Calculated properties

We ran r2SCAN on a phosphorus atom occupying a carbon lattice site in boron carbide (Cm) (substitutional site 2a, coordination number 6 with B ligands, mean bond length at the site 1.74 Å) and found that its net atomic charge of P from Bader analysis, defect charge state +1 is -1.37 e and its net atomic charge of P from Bader analysis, defect charge state -1 is -0.83 e.
When interstitial P in diamond-cubic Ge (Fd-3m) is calculated with r2SCAN, the net atomic charge of P from Bader analysis, defect charge state +1 is -0.60 e, the net atomic charge of P from Bader analysis, defect charge state 0 is -0.60 e and the net atomic charge of P from Bader analysis, defect charge state -1 is -0.76 e.
When a phosphorus atom occupying a silicon lattice site in 4H-silicon carbide (P6₃mc) (substitutional site 2a, coordination number 4 with C ligands, mean bond length at the site 1.88 Å) is calculated with r2SCAN, the net atomic charge of P from Bader analysis, defect charge state +1 is 2.56 e.
We ran r2SCAN on a phosphorus atom occupying a gallium lattice site in indium gallium zinc oxide (R3m) and found that its net atomic charge of P from Bader analysis, defect charge state +2 is 3.77 e.
We ran r2SCAN on phosphorus in an interstitial position in C-type scandium(III) oxide and found that its net atomic charge of P from Bader analysis, defect charge state +5 is 3.89 e, its net atomic charge of P from Bader analysis, defect charge state +3 is 2.31 e, its net atomic charge of P from Bader analysis, defect charge state +1 is 0.95 e and its net atomic charge of P from Bader analysis, defect charge state -1 is -0.27 e.
When a phosphorus atom occupying a fluorine lattice site in rhombohedral yttrium oxyfluoride is calculated with r2SCAN, the net atomic charge of P from Bader analysis, defect charge state +6 is 3.86 e, the net atomic charge of P from Bader analysis, defect charge state +4 is 2.30 e, the net atomic charge of P from Bader analysis, defect charge state +2 is 0.84 e, the net atomic charge of P from Bader analysis, defect charge state 0 is -0.50 e, the net atomic charge of P from Bader analysis, defect charge state -1 is -1.17 e and the net atomic charge of P from Bader analysis, defect charge state -2 is -1.64 e.
We ran r2SCAN on a phosphorus atom occupying a nitrogen lattice site in sinoite (disilicon dinitride oxide) and found that its net atomic charge of P from Bader analysis, defect charge state +1 is -1.52 e, its net atomic charge of P from Bader analysis, defect charge state 0 is -2.01 e and its net atomic charge of P from Bader analysis, defect charge state -2 is -1.83 e.
We ran r²SCAN+rVV10 on a phosphorus atom occupying a tellurium lattice site in hexagonal molybdenum ditelluride and found that its net atomic charge of P from Bader analysis, defect charge state 0 is -0.63 e and its net atomic charge of P from Bader analysis, defect charge state -1 is -0.68 e.
We ran r2SCAN on P on O's site in monoclinic HfO2 (P21/c) (on the 4e site with 3 Hf + 1 O neighbours at a mean 2.19 Å) and found that its net atomic charge of P from Bader analysis, defect charge state +5 is 2.35 e, its net atomic charge of P from Bader analysis, defect charge state +3 is 0.95 e, its net atomic charge of P from Bader analysis, defect charge state +1 is -0.31 e and its net atomic charge of P from Bader analysis, defect charge state -1 is -1.42 e.
We ran r²SCAN+rVV10 on a phosphorus atom occupying an arsenic lattice site in alpha-arsenic(III) selenide (site 4e (3 × Se, mean bond length 2.42 Å)) and found that its net atomic charge of P from Bader analysis, defect charge state 0 is 0.38 e.
When a phosphorus atom occupying an antimony lattice site in indium(III) antimonide is calculated with r²SCAN+rVV10, the net atomic charge of P from Bader analysis, defect charge state 0 is -0.92 e.
When a phosphorus atom occupying a gallium lattice site in CuAu-ordered Ga₀.₅Al₀.₅As (P4̄m2) (alloy with an ordered atomic arrangement) is calculated with r2SCAN, the net atomic charge of P from Bader analysis, defect charge state +2 is -0.10 e, the net atomic charge of P from Bader analysis, defect charge state +1 is -0.01 e, the net atomic charge of P from Bader analysis, defect charge state 0 is -0.20 e and the net atomic charge of P from Bader analysis, defect charge state -1 is -0.22 e.
We ran r²SCAN+rVV10 on a phosphorus atom occupying a selenium lattice site in cristobalite-like germanium diselenide (I4̄2d) and found that its net atomic charge of P from Bader analysis, defect charge state +1 is -0.11 e, its net atomic charge of P from Bader analysis, defect charge state 0 is -0.26 e and its net atomic charge of P from Bader analysis, defect charge state -1 is -0.49 e.
When a phosphorus atom occupying a germanium lattice site in ordered Ge₀.₂₅Si₀.₇₅ (P4̄m2) (alloy with an ordered atomic arrangement) is calculated with r2SCAN (remark: may be far off, from a poor partition), the net atomic charge of P from Bader analysis, defect charge state +1 is -1.59 e.
We ran r2SCAN on phosphorus in an interstitial position in ordered Hf₀.₅Zr₀.₅O₂ (P2₁) (alloy with an ordered atomic arrangement) and found that its net atomic charge of P from Bader analysis, defect charge state +5 is 3.79 e, its net atomic charge of P from Bader analysis, defect charge state +3 is 2.48 e, its net atomic charge of P from Bader analysis, defect charge state +1 is 1.12 e and its net atomic charge of P from Bader analysis, defect charge state -1 is -0.16 e.
We ran r2SCAN on a phosphorus atom occupying a boron lattice site in Al₇BN₈ (Cm) (alloy with an ordered atomic arrangement) and found that its net atomic charge of P from Bader analysis, defect charge state +2 is 3.49 e, its net atomic charge of P from Bader analysis, defect charge state 0 is 1.97 e and its net atomic charge of P from Bader analysis, defect charge state -2 is 0.49 e.
We ran r2SCAN on a phosphorus atom occupying a lanthanum lattice site in hexagonal lanthanum(III) oxide (P3̄m1) and found that its net atomic charge of P from Bader analysis, defect charge state +2 is 3.87 e and its net atomic charge of P from Bader analysis, defect charge state 0 is 2.30 e.
We ran r2SCAN on a phosphorus atom occupying an oxygen lattice site in argutite (germanium oxide) and found that its net atomic charge of P from Bader analysis, defect charge state +5 is 2.35 e, its net atomic charge of P from Bader analysis, defect charge state +3 is 1.35 e, its net atomic charge of P from Bader analysis, defect charge state 0 is -0.38 e and its net atomic charge of P from Bader analysis, defect charge state -1 is -0.58 e.